Computed values

the (001) Si surface (hydrogen-terminated film, 5.4 Å thick) was studied in LDA, where its electron affinity equals 3.6 eV.

Within r²SCAN, the (100) tetragonal GeSiW surface (I4mm, no. 107) (d_slab = 4.9 Å) is found to have a mean distance to the nearest neighbour of 2.503 Å, a distance between the film's outermost nuclei of 3.562 Å and a shortest distance between two atoms of 2.413 Å.